formula; space group; case; functional; remark; substitution energy [eV]
Ti2CrCo intermetallic; #225; Nb on the Ti site, 1 in 16; MACE-MPA-0 (machine-learned potential); -; 0.28
TiRu3RhAl3; P4mm; Mo substituting for Ti, 1 in 4; r²SCAN; doubtful; 2.05
Y2IrNi intermetallic; #225; Ca on the Y site, 1 in 16; HSE06; doubtful: it includes the strain energy of another functional's geometry; 1.02
InGa2P2As; Pmm2; S substituting for As (next to 4 Ga), 1 in 4; PBEsol; doubtful; 0.19
tantalum(IV) sulfide; #166; Mg on the Ta site, 1 in 8; r²SCAN; doubtful: it includes the strain energy of another functional's geometry; 0.20
ordered Hg0.25Zn0.75O; #31; N on the O site (site 2 of 3), 1 in 16; SevenNet-l3i5 (machine-learned potential); -; 3.78
InAl5N3As3; #8; P on the As site (site 2 of 3), 1 in 9; PBEsol; -; -0.48
VRh6Al; P4/mmm; Au substituting for Rh (site 2 of 2), 1 in 24; PBEsol; -; 0.41
ditin trisulfide; -; Cl on the S site (2-fold site) in a sheet, 1 in 18; MS0; doubtful: it includes the strain energy of another functional's geometry; -0.41
Hf2Ge (hafnium germanide); #140; Ti on the Hf site, 1 in 16; PBEsol; -; 0.29
TiCu2Al intermetallic; #225; Ta on the Cu site, 1 in 16; PET-MAD-S 1.6 (machine-learned potential); -; 1.28
In4Al3Sb7 (indium aluminum antimonide); #8; Sn on the Sb site (site 5 of 7), 1 in 21; PBEsol+D3(BJ); doubtful: it includes the strain energy of another functional's geometry; 0.62